Relaxed structures from a DFT study of a Si dangling bond (backed by three Si, a centre of the Pb family) near the interface of SiO2 on Si(110)

They can include metastable forms and reference structures, such as a clean host or a free molecule. Learned potentials proposed many of the starting structures, and made any amorphous part.

A reaction's end (H7O73SSi152, net moment 1 μB), relaxed in r2SCAN:
233
Lattice="10.8886 0 0 0 11.5491 0 -0.1241 0.8352 31.0585" pbc="T T T"
Si 1.528 4.098 0.533
Si 1.511 0.317 0.603
Si 7.938 2.163 0.626
Si 7.977 6.084 0.637
Si 2.874 6.048 0.671
Si 1.445 7.902 0.671
Si 2.736 9.87 0.696
Si 6.644 0.212 0.839
Si 2.913 2.202 0.766
Si 6.685 4.138 0.843
Si 8.084 9.93 0.803
Si 6.705 8.038 0.858
Si 9.519 2.201 2.426
Si 0.044 4.117 2.435
Si 9.535 6.041 2.445
Si 0.028 0.298 2.485
Si 0.011 7.958 2.552
Si 9.559 9.908 2.613
Si 4.08 6.042 2.691
Si 4.006 9.884 2.684
Si 5.356 0.251 2.761
Si 4.061 2.208 2.785
Si 5.409 4.12 2.773
Si 5.395 7.993 2.771
Si 8.198 2.195 4.44
Si 8.201 6.041 4.448
Si 1.309 0.28 4.498
Si 1.302 4.126 4.473
Si 1.315 7.963 4.528
Si 8.195 9.898 4.546
Si 6.832 0.27 4.569
Si 2.649 2.205 4.614
Si 6.848 4.12 4.585
Si 2.669 6.043 4.553
Si 6.842 7.969 4.593
Si 2.651 9.896 4.571
Si -0.02 0.272 6.444
Si 9.515 2.194 6.407
Si -0.024 4.124 6.423
Si 9.511 6.048 6.416
Si 5.44 0.274 6.469
Si 4.072 2.2 6.484
Si 5.447 4.12 6.477
Si 4.074 6.04 6.453
Si -0.019 7.966 6.464
Si 5.44 7.967 6.485
Si 4.072 9.896 6.46
Si 9.521 9.894 6.48
Si 8.153 2.195 8.341
Si 8.148 6.048 8.345
Si 1.358 0.269 8.366
Si 6.791 0.271 8.39
Si 2.715 2.197 8.396
Si 1.352 4.12 8.353
Si 6.795 4.119 8.394
Si 2.721 6.041 8.38
Si 1.363 7.966 8.378
Si 6.786 7.968 8.413
Si 2.721 9.894 8.392
Si 8.147 9.892 8.391
Si 4.071 2.194 10.315
Si 9.52 2.192 10.264
Si -0.01 4.121 10.282
Si 5.435 4.118 10.311
Si 4.077 6.042 10.308
Si 9.52 6.048 10.262
Si 0.001 7.967 10.304
Si 5.432 7.971 10.341
Si 4.075 9.894 10.325
Si 9.525 9.886 10.3
Si -0.008 11.814 10.291
Si 5.434 11.818 10.309
Si 2.699 2.19 12.223
Si 8.159 2.19 12.189
Si 1.345 4.124 12.22
Si 6.804 4.122 12.219
Si 2.714 6.042 12.225
Si 8.159 6.054 12.182
Si 1.365 7.97 12.236
Si 8.176 9.884 12.227
Si 1.347 11.808 12.225
Si 6.811 11.802 12.213
Si 6.794 7.976 12.269
Si 2.718 9.896 12.253
Si 4.096 2.166 14.109
Si 9.543 2.186 14.089
Si -0.019 4.128 14.146
Si 5.421 4.109 14.125
Si 4.08 6.053 14.144
Si 9.526 6.072 14.086
Si 5.445 11.801 14.125
Si 0.02 7.969 14.171
Si 5.42 7.978 14.205
Si 4.052 9.896 14.208
Si 9.535 9.869 14.152
Si -0.001 11.808 14.159
Si 8.101 6.068 15.94
Si 2.784 2.182 16.038
Si 8.211 2.195 16.001
Si 1.43 4.124 16.003
Si 6.833 4.116 15.992
Si 8.127 9.852 16.038
Si 6.85 11.799 16.003
Si 2.717 6.06 16.057
Si 1.34 11.854 16.104
Si 1.326 7.975 16.15
Si 6.696 7.976 16.194
Si 2.689 9.905 16.163
Si 9.564 5.928 17.72
Si 4.295 2.163 17.859
Si 9.581 2.261 17.921
Si 5.53 4.137 17.933
Si 5.522 11.731 17.916
Si 4.023 5.94 18
Si 10.748 7.923 18.028
Si 9.438 9.901 17.964
Si -0.063 11.785 18.02
Si 0.573 3.661 18.116
Si 5.26 7.915 18.175
Si 3.978 9.968 18.165
H 1.52 2.552 18.447
O 8.747 5.384 19.032
O 8.563 2.671 19.152
O 6.422 4.17 19.334
O 6.452 11.686 19.282
O 3.124 5.78 19.368
O 8.549 10.061 19.356
O 0.822 11.66 19.403
O 0.752 4.625 19.456
O 3.079 10.26 19.529
O 6.08 7.645 19.601
Si 7.999 4.098 19.676
S 3.399 2.087 19.806
Si 7.434 10.829 20.237
Si 1.885 5.404 20.327
Si 0.318 7.983 20.332
H 4.58 1.827 20.406
Si 1.752 10.738 20.357
O 0.962 9.395 20.782
O 1.222 6.759 20.9
H 9.86 7.902 20.931
Si 6.088 8.178 21.124
O 6.638 9.7 21.083
O 8.309 4.149 21.234
O 8.057 11.887 21.291
O 2.366 4.563 21.611
O 1.985 11.525 21.744
O 4.606 8.211 21.793
O 6.965 7.207 22.1
O 4.882 4.03 22.389
O 3.064 2.152 22.602
Si 3.29 3.754 22.632
O 6.537 2.035 22.726
Si 8.72 4.616 22.706
Si 7.638 0.853 22.768
O 9.179 6.177 22.79
Si 2.037 0.978 23.01
O 9.948 3.735 23.248
Si 8.093 7.286 23.28
O 0.626 1.649 23.426
Si 6.045 3.438 23.366
Si 4.425 8.328 23.402
O 8.389 8.885 23.439
O 8.941 1.325 23.568
O 7.345 4.387 23.555
O 6.96 11.183 23.552
O 3.172 9.256 23.774
Si 10.155 2.297 23.969
O 4.138 6.853 24.028
O 5.796 8.935 24.03
O 2.928 4.162 24.166
Si 7.197 9.734 24.185
O 2.588 11.732 24.307
O 0.735 9.971 24.649
H 0.335 9.099 24.659
O 5.347 3.285 24.832
O 7.843 6.856 24.843
Si 2.328 10.206 24.782
Si 3.928 3.831 25.407
O 10.102 2.527 25.578
Si 3.653 6.699 25.572
O 2.047 6.95 25.676
O 7.568 9.952 25.743
O 10.317 7.149 25.908
O 9.079 4.884 26.13
Si 8.83 6.481 26.076
O 4.08 5.255 26.175
H 6.686 0.745 26.287
O 3.297 2.693 26.347
O 2.828 9.981 26.311
O 4.414 7.868 26.376
Si 9.455 3.436 26.749
Si 0.826 7.014 26.73
Si 6.757 10.919 26.778
O 5.278 10.332 26.959
Si 4.074 9.289 27.073
O 8.114 2.8 27.406
O 8.16 7.044 27.431
O 1.379 1.291 27.572
O 0.881 5.72 27.667
O 1.014 8.27 27.714
Si 2.654 2.263 27.752
O 10.468 3.563 28.01
O 7.473 10.872 28.228
O 9.864 12.02 28.337
O 2.169 3.601 28.533
O 9.681 9.417 28.493
Si 0.788 4.438 28.62
O 3.867 8.904 28.635
O 3.734 1.457 28.654
O 7.375 4.957 28.705
Si 0.541 12.11 28.743
Si 7.44 3.358 28.771
Si 7.428 6.555 28.78
O 5.918 2.84 28.85
O 5.922 7.153 28.86
Si 0.351 9.168 28.861
O 1.109 10.601 28.918
Si 8.928 10.802 28.875
Si 4.771 7.996 29.632
Si 4.81 2.046 29.705
O 8.296 2.912 30.087
O 8.309 6.981 30.086
O 0.672 1.322 30.171
O 0.547 4.862 30.163
O 0.459 8.509 30.331
O 3.774 6.992 30.426
O 8.855 10.886 30.483
O 5.545 0.885 30.553
H 3.551 10.704 30.61
O 4.021 3.032 30.716
O 5.524 8.996 30.651
H 5.605 5.033 30.768

A reaction's end (H7O73SSi152, net moment 1 μB), relaxed in r2SCAN:
233
Lattice="10.8886 0 0 0 11.5491 0 -0.1241 0.8352 31.0585" pbc="T T T"
Si 1.521 4.092 0.543
Si 1.501 0.307 0.615
Si 7.929 2.152 0.63
Si 7.966 6.071 0.645
Si 2.867 6.041 0.68
Si 1.435 7.892 0.681
Si 2.726 9.86 0.705
Si 6.635 0.2 0.843
Si 2.904 2.193 0.771
Si 8.076 9.917 0.816
Si 6.674 4.125 0.85
Si 6.696 8.026 0.867
Si 9.509 2.188 2.431
Si 0.034 4.103 2.44
Si 0.018 0.286 2.494
Si 9.525 6.028 2.451
Si 0 7.945 2.56
Si 9.55 9.896 2.623
Si 4.072 6.029 2.697
Si 3.997 9.871 2.691
Si 5.348 0.237 2.766
Si 4.052 2.194 2.789
Si 5.4 4.106 2.781
Si 5.385 7.98 2.779
Si 8.189 2.181 4.446
Si 1.301 0.266 4.504
Si 1.294 4.112 4.475
Si 8.192 6.027 4.455
Si 1.306 7.949 4.534
Si 6.823 0.256 4.574
Si 2.64 2.191 4.618
Si 6.84 4.106 4.592
Si 2.66 6.029 4.559
Si 6.833 7.955 4.599
Si 2.642 9.882 4.578
Si 8.185 9.884 4.554
Si 10.86 0.258 6.45
Si 9.509 2.182 6.411
Si 10.855 4.112 6.423
Si 9.505 6.036 6.42
Si 5.432 0.261 6.476
Si 4.068 2.189 6.486
Si 5.44 4.108 6.485
Si 4.068 6.029 6.457
Si -0.027 7.952 6.469
Si 5.431 7.954 6.491
Si 4.065 9.884 6.466
Si 9.515 9.881 6.485
Si 8.148 2.185 8.345
Si 1.347 4.112 8.346
Si 8.143 6.039 8.35
Si 1.354 0.26 8.366
Si 6.788 0.261 8.392
Si 2.709 2.188 8.394
Si 6.791 4.111 8.398
Si 2.715 6.032 8.383
Si 1.358 7.959 8.38
Si 6.782 7.962 8.415
Si 2.718 9.885 8.399
Si 8.145 9.883 8.394
Si 4.077 2.19 10.302
Si 9.523 2.188 10.262
Si -0.017 4.117 10.268
Si 5.431 4.113 10.312
Si 4.082 6.042 10.305
Si 9.522 6.048 10.261
Si -0.002 7.964 10.307
Si 5.433 7.965 10.343
Si 4.08 9.89 10.323
Si 9.528 9.886 10.296
Si -0.009 11.81 10.291
Si 5.432 11.813 10.31
Si 2.7 2.195 12.2
Si 8.162 2.192 12.186
Si 1.356 4.134 12.189
Si 6.808 4.128 12.216
Si 2.728 6.049 12.224
Si 8.166 6.054 12.186
Si 1.367 7.974 12.232
Si 8.175 9.889 12.219
Si 1.357 11.811 12.216
Si 6.808 11.811 12.215
Si 6.801 7.982 12.263
Si 2.726 9.893 12.254
Si 4.108 2.197 14.078
Si 9.561 2.2 14.075
Si 0 4.136 14.109
Si 5.441 4.131 14.133
Si 4.111 6.082 14.134
Si 9.545 6.076 14.083
Si 9.539 9.885 14.14
Si 0 11.815 14.142
Si 5.441 11.824 14.131
Si 0.02 7.98 14.162
Si 5.445 8.002 14.206
Si 4.065 9.909 14.212
Si 2.745 2.181 15.976
Si 8.267 2.215 16.012
Si 1.466 4.146 15.954
Si 6.874 4.133 15.992
Si 2.742 6.088 16.04
Si 8.145 6.089 15.956
Si 8.138 9.9 16.026
Si 6.861 11.846 16
Si 1.314 7.986 16.147
Si 1.333 11.84 16.088
Si 6.737 8 16.189
Si 2.696 9.904 16.162
Si 4.344 2.175 17.677
Si 9.522 5.958 17.81
Si 9.668 2.356 17.923
Si 0.2 4.22 17.872
Si 5.549 4.163 17.921
Si 5.531 11.72 17.913
Si 4.045 5.978 17.982
Si 10.691 7.992 17.998
Si 9.427 9.988 17.958
Si -0.034 11.84 18.023
Si 4.002 9.959 18.147
Si 5.31 7.931 18.157
O 8.622 2.763 19.142
O 8.579 5.52 19.107
O 1.034 4.348 19.325
O 8.507 10.138 19.333
O 6.381 11.74 19.334
O 6.377 4.098 19.36
O 3.181 5.858 19.387
O 0.925 11.68 19.396
H 2.189 1.486 19.517
O 6.092 7.662 19.605
O 3.154 10.319 19.553
S 3.279 2.304 19.672
Si 7.964 4.14 19.696
Si 7.402 10.87 20.248
H 4.015 1.381 20.324
Si 1.916 5.359 20.253
Si 0.272 7.963 20.271
Si 1.786 10.673 20.364
O 1.065 6.629 20.76
O 1.032 9.319 20.768
H 9.842 7.965 20.933
Si 6.093 8.192 21.126
O 6.631 9.72 21.088
O 8.269 4.141 21.259
O 8.04 11.916 21.305
O 2.397 4.586 21.586
O 2.009 11.529 21.715
O 4.609 8.221 21.798
O 6.968 7.22 22.102
O 4.876 4.018 22.398
O 3.024 2.167 22.523
Si 3.281 3.768 22.636
Si 8.705 4.612 22.721
Si 7.627 0.854 22.793
O 6.52 2.03 22.764
O 9.171 6.171 22.795
Si 2.029 0.982 22.997
O 9.939 3.724 23.244
Si 8.093 7.288 23.285
O 0.613 1.636 23.411
Si 6.037 3.438 23.392
Si 4.43 8.33 23.408
O 8.396 8.887 23.447
O 8.932 1.318 23.592
O 7.337 4.384 23.584
O 6.952 11.174 23.56
O 3.186 9.274 23.775
Si 10.149 2.294 23.978
O 4.12 6.855 24.025
O 5.804 8.922 24.041
O 2.902 4.136 24.167
Si 7.202 9.728 24.199
O 2.609 11.748 24.283
O 0.747 10.011 24.619
H 0.317 9.16 24.733
O 5.323 3.292 24.847
O 7.835 6.858 24.845
Si 2.339 10.225 24.781
Si 3.901 3.828 25.422
O 10.111 2.533 25.582
Si 3.629 6.707 25.571
O 2.024 6.959 25.664
O 7.577 9.95 25.753
O 10.302 7.155 25.916
O 9.075 4.883 26.126
Si 8.818 6.479 26.084
O 4.045 5.26 26.171
H 6.698 0.741 26.298
O 2.825 9.998 26.31
O 3.271 2.688 26.352
O 4.393 7.874 26.37
Si 0.814 7.015 26.735
Si 9.451 3.438 26.755
Si 6.76 10.915 26.789
O 5.276 10.331 26.943
Si 4.068 9.295 27.077
O 8.11 2.798 27.404
O 8.143 7.039 27.435
O 1.362 1.288 27.581
O 0.88 5.718 27.663
O 1.011 8.273 27.712
Si 2.638 2.256 27.765
O 10.461 3.568 28.015
O 7.464 10.855 28.241
O 9.851 12.009 28.345
O 2.16 3.599 28.538
O 9.676 9.408 28.496
Si 0.782 4.441 28.629
O 3.866 8.91 28.635
O 3.725 1.449 28.653
O 7.356 4.947 28.694
O 5.907 2.825 28.843
Si 7.429 3.349 28.772
Si 7.41 6.546 28.786
Si 0.527 12.104 28.755
O 5.904 7.146 28.856
Si 0.346 9.162 28.87
O 1.101 10.596 28.921
Si 8.921 10.789 28.889
Si 4.76 7.993 29.638
Si 4.802 2.036 29.708
O 8.285 2.906 30.086
O 8.292 6.967 30.089
O 0.66 1.316 30.179
O 0.541 4.868 30.167
O 0.457 8.497 30.333
O 3.756 6.992 30.423
O 8.85 10.869 30.494
O 5.539 0.874 30.552
H 3.537 10.692 30.617
O 4.01 3.022 30.714
O 5.52 8.988 30.653
H 5.597 5.023 30.771

A reaction's end (H7O73SSi152, net moment 1 μB), relaxed in r2SCAN:
233
Lattice="10.8886 0 0 0 11.5491 0 -0.1241 0.8352 31.0585" pbc="T T T"
Si 1.534 4.101 0.533
Si 1.517 0.319 0.606
Si 7.945 2.165 0.627
Si 7.984 6.087 0.641
Si 2.881 6.05 0.677
Si 1.452 7.904 0.673
Si 2.743 9.873 0.697
Si 6.65 0.215 0.84
Si 2.92 2.205 0.765
Si 6.693 4.14 0.847
Si 8.091 9.933 0.808
Si 6.712 8.04 0.862
Si 9.526 2.205 2.428
Si 0.051 4.121 2.435
Si 9.543 6.046 2.448
Si 0.036 0.303 2.489
Si 0.019 7.963 2.555
Si 9.567 9.913 2.617
Si 4.088 6.046 2.695
Si 4.014 9.888 2.685
Si 5.364 0.255 2.763
Si 4.069 2.212 2.783
Si 5.418 4.124 2.777
Si 5.402 7.998 2.775
Si 8.207 2.201 4.443
Si 1.317 0.286 4.5
Si 1.311 4.132 4.471
Si 8.21 6.047 4.451
Si 1.323 7.969 4.531
Si 8.204 9.904 4.55
Si 6.841 0.276 4.57
Si 2.658 2.211 4.612
Si 6.858 4.126 4.589
Si 2.677 6.048 4.556
Si 6.851 7.975 4.595
Si 2.66 9.902 4.573
Si -0.01 0.279 6.448
Si 9.524 2.201 6.41
Si -0.016 4.131 6.42
Si 9.521 6.056 6.419
Si 5.451 0.281 6.471
Si 4.083 2.208 6.48
Si 5.458 4.127 6.481
Si 4.084 6.047 6.456
Si -0.009 7.973 6.467
Si 5.45 7.975 6.487
Si 4.082 9.904 6.46
Si 9.531 9.902 6.483
Si 8.164 2.203 8.345
Si 1.363 4.129 8.347
Si 8.158 6.058 8.35
Si 1.369 0.278 8.37
Si 6.802 0.279 8.393
Si 2.726 2.206 8.389
Si 6.805 4.128 8.4
Si 2.732 6.051 8.382
Si 1.374 7.976 8.38
Si 6.796 7.979 8.415
Si 2.733 9.903 8.393
Si 8.16 9.902 8.394
Si 0.007 0.277 10.3
Si 5.446 0.278 10.312
Si 4.084 2.203 10.304
Si 9.532 2.201 10.268
Si -0.003 4.133 10.271
Si 5.447 4.128 10.318
Si 4.088 6.053 10.31
Si 9.532 6.062 10.265
Si 0.014 7.979 10.307
Si 5.446 7.981 10.344
Si 4.086 9.904 10.326
Si 9.539 9.899 10.302
Si 2.706 2.205 12.201
Si 8.173 2.199 12.195
Si 1.355 4.137 12.2
Si 6.823 4.137 12.224
Si 2.726 6.053 12.226
Si 8.177 6.065 12.19
Si 1.372 7.981 12.245
Si 8.191 9.9 12.229
Si 1.359 11.82 12.243
Si 6.82 11.814 12.22
Si 6.813 7.989 12.269
Si 2.728 9.906 12.254
Si 4.122 2.203 14.064
Si 9.552 2.194 14.1
Si -0.002 4.13 14.125
Si 5.456 4.134 14.139
Si 4.1 6.072 14.141
Si 9.536 6.074 14.105
Si 5.447 11.822 14.129
Si 0.021 7.978 14.178
Si 5.438 7.994 14.202
Si 4.063 9.905 14.203
Si 9.539 9.885 14.161
Si 0.005 11.82 14.178
Si 2.819 2.205 15.984
Si 8.238 2.193 16.028
Si 1.477 4.121 15.961
Si 6.854 4.12 16.028
Si 2.733 6.076 16.047
Si 8.125 6.079 15.976
Si 8.098 9.872 16.023
Si 6.836 11.827 16.021
Si 1.313 7.973 16.16
Si 6.703 7.978 16.196
Si 2.701 9.88 16.155
Si 1.407 11.86 16.235
H 1.967 0.603 17.709
Si 4.266 2.193 17.837
Si 9.536 5.954 17.814
Si 9.648 2.328 17.936
Si 0.19 4.189 17.867
Si 5.491 11.756 17.934
Si 5.523 4.146 17.962
Si 4.029 5.968 18
Si 10.712 7.983 18.035
Si 9.377 9.932 17.955
Si 10.776 11.789 18.108
Si 5.269 7.935 18.181
Si 3.968 9.974 18.162
O 8.608 2.777 19.14
O 8.607 5.531 19.119
O 0.973 4.336 19.325
O 8.465 10.055 19.334
O 6.391 11.717 19.321
O 6.388 4.144 19.376
O 3.12 5.863 19.37
O 3.047 10.291 19.508
O 0.64 11.471 19.538
O 6.078 7.657 19.61
S 3.12 2.127 19.651
Si 7.971 4.157 19.706
Si 7.389 10.842 20.247
Si 1.893 5.303 20.256
Si 0.3 7.932 20.333
H 4.137 1.603 20.356
Si 1.729 10.642 20.41
O 1.023 6.553 20.792
H 9.845 7.963 20.944
O 1.118 9.22 20.882
Si 6.081 8.182 21.134
O 6.606 9.714 21.106
O 8.294 4.147 21.264
O 8.052 11.886 21.289
O 2.405 4.538 21.575
O 4.598 8.206 21.803
O 1.988 11.485 21.76
O 6.964 7.213 22.107
O 4.903 4.013 22.389
O 3.082 2.124 22.554
Si 3.311 3.728 22.61
Si 8.723 4.617 22.727
Si 7.656 0.85 22.774
O 6.56 2.032 22.752
O 9.18 6.179 22.804
Si 2.052 0.966 23.006
O 9.959 3.735 23.254
Si 8.092 7.287 23.286
O 0.653 1.659 23.427
Si 6.059 3.433 23.381
Si 4.427 8.328 23.412
O 8.394 8.885 23.447
O 8.974 1.311 23.556
O 7.355 4.385 23.588
O 6.978 11.184 23.565
O 3.176 9.256 23.79
Si 10.174 2.296 23.968
O 4.14 6.852 24.034
O 5.799 8.938 24.037
O 2.929 4.128 24.141
Si 7.203 9.732 24.195
O 2.61 11.738 24.312
H 0.338 9.122 24.651
O 0.743 9.992 24.657
O 5.347 3.282 24.84
Si 2.337 10.215 24.793
O 7.837 6.86 24.85
Si 3.918 3.819 25.397
O 10.11 2.525 25.578
Si 3.644 6.697 25.574
O 2.038 6.955 25.668
O 7.574 9.946 25.753
O 10.313 7.154 25.911
O 9.084 4.885 26.13
Si 8.829 6.482 26.079
O 4.055 5.245 26.165
H 6.687 0.738 26.296
O 3.288 2.684 26.34
O 2.832 9.986 26.322
O 4.404 7.859 26.387
Si 9.462 3.436 26.747
Si 0.823 7.018 26.73
Si 6.76 10.913 26.787
O 5.284 10.32 26.966
Si 4.074 9.284 27.082
O 8.121 2.801 27.406
O 8.162 7.044 27.435
O 1.381 1.289 27.577
O 0.885 5.722 27.663
O 1.017 8.271 27.716
Si 2.656 2.261 27.751
O 10.474 3.564 28.009
O 7.476 10.868 28.237
O 9.867 12.018 28.341
O 2.174 3.602 28.53
O 9.685 9.415 28.499
Si 0.793 4.441 28.618
O 3.869 8.903 28.644
O 3.74 1.459 28.651
O 7.38 4.956 28.709
Si 0.543 12.109 28.748
O 5.925 2.839 28.849
Si 7.447 3.357 28.771
Si 7.432 6.555 28.785
O 5.927 7.153 28.865
Si 0.355 9.167 28.866
O 1.112 10.6 28.925
Si 8.933 10.8 28.881
Si 4.776 7.996 29.639
Si 4.815 2.048 29.703
O 8.303 2.912 30.088
O 8.314 6.982 30.09
O 0.675 1.323 30.175
O 0.555 4.866 30.162
O 0.466 8.507 30.335
O 3.782 6.99 30.433
O 8.863 10.886 30.489
O 5.549 0.888 30.555
H 3.557 10.707 30.611
O 4.026 3.036 30.713
O 5.53 8.998 30.656
H 5.612 5.036 30.772

A reaction's end (H7O73SSi152, net moment 1 μB), relaxed in r2SCAN:
233
Lattice="10.8886 0 0 0 11.5491 0 -0.1241 0.8352 31.0585" pbc="T T T"
Si 1.522 4.092 0.544
Si 1.502 0.307 0.617
Si 7.93 2.151 0.632
Si 7.968 6.071 0.646
Si 2.868 6.041 0.682
Si 1.436 7.891 0.683
Si 2.728 9.86 0.708
Si 6.635 0.199 0.842
Si 2.904 2.193 0.773
Si 8.077 9.917 0.817
Si 6.676 4.125 0.852
Si 6.698 8.025 0.87
Si 9.511 2.187 2.432
Si 0.035 4.102 2.442
Si 0.019 0.284 2.496
Si 9.527 6.026 2.453
Si 0.002 7.943 2.562
Si 9.552 9.894 2.624
Si 4.074 6.028 2.698
Si 3.999 9.869 2.693
Si 5.349 0.236 2.766
Si 4.054 2.193 2.79
Si 5.402 4.105 2.783
Si 5.388 7.979 2.781
Si 8.192 2.178 4.448
Si 1.304 0.264 4.505
Si 1.297 4.11 4.476
Si 8.194 6.025 4.457
Si 1.309 7.946 4.535
Si 6.826 0.254 4.574
Si 2.643 2.189 4.619
Si 6.843 4.103 4.594
Si 2.663 6.026 4.56
Si 6.836 7.953 4.601
Si 2.645 9.88 4.58
Si 8.188 9.882 4.556
Si 9.512 2.178 6.412
Si 10.859 4.109 6.424
Si 9.508 6.033 6.421
Si -0.025 0.255 6.451
Si 5.435 0.258 6.476
Si 4.071 2.186 6.487
Si 5.444 4.105 6.486
Si 4.071 6.026 6.458
Si -0.023 7.949 6.471
Si 5.435 7.951 6.493
Si 4.069 9.881 6.467
Si 9.519 9.878 6.486
Si 8.152 2.181 8.346
Si 1.35 4.108 8.347
Si 1.358 0.256 8.368
Si 6.793 0.257 8.392
Si 2.713 2.184 8.396
Si 6.795 4.106 8.399
Si 2.719 6.028 8.383
Si 8.147 6.035 8.351
Si 1.362 7.955 8.382
Si 6.787 7.958 8.416
Si 2.722 9.881 8.4
Si 8.149 9.879 8.395
Si 4.082 2.185 10.303
Si 9.527 2.183 10.263
Si -0.012 4.111 10.268
Si 5.436 4.108 10.314
Si 4.086 6.036 10.304
Si 9.526 6.042 10.262
Si 0.002 7.958 10.309
Si 5.437 7.96 10.344
Si 4.085 9.886 10.326
Si 9.533 9.881 10.297
Si -0.005 11.805 10.292
Si 5.437 11.808 10.309
Si 2.705 2.188 12.201
Si 8.166 2.186 12.186
Si 1.362 4.128 12.188
Si 6.812 4.122 12.218
Si 2.733 6.043 12.223
Si 8.171 6.047 12.188
Si 1.372 7.967 12.233
Si 8.179 9.883 12.219
Si 1.36 11.805 12.217
Si 6.812 11.805 12.212
Si 6.806 7.975 12.263
Si 2.731 9.887 12.256
Si 4.11 2.188 14.083
Si 9.565 2.195 14.076
Si 0.006 4.128 14.109
Si 5.444 4.122 14.137
Si 4.116 6.074 14.133
Si 9.552 6.069 14.085
Si 9.544 9.878 14.138
Si 0.003 11.808 14.142
Si 5.445 11.815 14.127
Si 0.025 7.975 14.163
Si 5.451 7.994 14.207
Si 4.071 9.9 14.213
Si 2.744 2.162 15.978
Si 8.272 2.206 16.014
Si 1.471 4.134 15.955
Si 6.878 4.124 15.996
Si 2.743 6.081 16.035
Si 8.155 6.078 15.961
Si 8.145 9.889 16.024
Si 6.87 11.835 15.991
Si 1.317 7.979 16.149
Si 1.328 11.828 16.091
Si 6.747 7.992 16.186
Si 2.701 9.898 16.164
Si 4.349 2.182 17.671
Si 9.527 5.951 17.822
Si 9.669 2.343 17.93
Si 0.203 4.207 17.87
Si 5.541 4.173 17.921
Si 5.547 11.728 17.905
Si 4.05 5.997 17.971
Si 10.695 7.987 18.003
Si 9.432 9.983 17.958
Si -0.024 11.831 18.038
Si 5.32 7.943 18.152
Si 4.008 9.97 18.152
O 8.613 2.758 19.139
O 8.564 5.511 19.105
O 1.08 4.323 19.321
O 8.52 10.121 19.341
O 6.417 11.743 19.312
O 6.359 4.085 19.369
O 3.181 5.894 19.38
O 0.913 11.656 19.398
H 2.353 2.928 19.632
O 6.09 7.66 19.605
O 3.156 10.295 19.553
S 3.342 1.986 19.693
Si 7.952 4.13 19.696
Si 1.927 5.382 20.246
Si 7.413 10.867 20.243
H 4.244 2.767 20.33
Si 0.278 7.974 20.278
Si 1.793 10.685 20.364
O 1.049 6.617 20.768
O 1.057 9.312 20.77
H 9.849 7.975 20.941
Si 6.091 8.195 21.124
O 6.629 9.723 21.081
O 8.258 4.134 21.259
O 8.045 11.91 21.306
O 2.433 4.557 21.539
O 1.986 11.502 21.744
O 4.61 8.221 21.801
O 6.969 7.221 22.098
O 4.871 3.996 22.387
O 3.002 2.17 22.526
Si 3.274 3.762 22.646
Si 8.697 4.607 22.721
Si 7.627 0.845 22.793
O 6.519 2.022 22.765
O 9.166 6.164 22.793
Si 2.02 0.972 23.001
O 9.931 3.718 23.243
Si 8.092 7.286 23.283
O 0.608 1.632 23.422
Si 6.034 3.428 23.392
Si 4.433 8.333 23.411
O 8.4 8.884 23.447
O 8.927 1.312 23.599
O 7.328 4.38 23.584
O 6.95 11.166 23.56
O 3.193 9.28 23.785
Si 10.143 2.289 23.983
O 4.117 6.857 24.025
O 5.811 8.914 24.045
O 2.896 4.157 24.165
Si 7.205 9.723 24.201
O 2.612 11.758 24.296
O 0.751 10.014 24.626
H 0.329 9.157 24.718
O 5.31 3.292 24.842
O 7.835 6.855 24.843
Si 2.344 10.232 24.787
Si 3.893 3.836 25.423
O 10.106 2.533 25.586
Si 3.627 6.713 25.572
O 2.022 6.962 25.664
O 7.582 9.947 25.754
O 10.301 7.155 25.917
O 9.072 4.883 26.127
Si 8.817 6.48 26.084
O 4.044 5.265 26.173
H 6.705 0.74 26.297
O 3.258 2.695 26.348
O 2.826 10.003 26.318
O 4.392 7.878 26.371
Si 0.812 7.016 26.736
Si 9.449 3.439 26.759
Si 6.764 10.913 26.789
O 5.28 10.332 26.942
Si 4.069 9.299 27.081
O 8.107 2.798 27.407
O 8.141 7.04 27.434
O 1.361 1.288 27.582
O 0.881 5.717 27.661
O 1.011 8.272 27.714
Si 2.635 2.258 27.765
O 10.459 3.571 28.018
O 7.465 10.854 28.242
O 9.851 12.009 28.348
O 2.159 3.6 28.541
O 9.677 9.407 28.498
O 3.728 1.452 28.646
Si 0.781 4.443 28.63
O 3.869 8.912 28.638
O 7.359 4.949 28.696
O 5.907 2.83 28.845
Si 7.429 3.351 28.775
Si 7.411 6.547 28.787
Si 0.527 12.104 28.758
O 5.905 7.146 28.857
Si 0.347 9.162 28.872
O 1.102 10.596 28.923
Si 8.922 10.788 28.891
Si 4.762 7.993 29.64
Si 4.801 2.037 29.707
O 8.285 2.906 30.088
O 8.293 6.97 30.09
O 0.661 1.315 30.181
O 0.542 4.871 30.168
O 0.458 8.497 30.335
O 3.756 6.993 30.424
O 8.852 10.867 30.496
O 5.539 0.875 30.55
H 3.539 10.693 30.619
O 4.008 3.02 30.713
O 5.522 8.987 30.656
H 5.598 5.022 30.773
